Computed values

crystal & functional & bond length r(Zn–Cl) (reactant 1, reacting bond) [angstrom] & MBO of the reacting Zn–Cl bond in reactant 1 & Hirshfeld atomic charge on zinc in reactant 1 [e] & length of the hydrogen–nitrogen bond that reacts in the second reactant [angstrom] & Mayer bond order of the reacting H-N bond in the second reactant \\
\hline
the gas-phase protolysis ZnCl2 + (CH3)2NNH2 → Zn(CH3N(CH3)NH)Cl + HCl & ωB97X-D3(BJ) & 2.08 & 1.10 & 0.56 & 1.01 & 0.99 \\